alpha-SeSn in Pnma, No. 62 | rev-vdW-DF2 | calculated band gap 0.51 eV; vs experiment: band gap 0.9 eV (Pnma, indirect)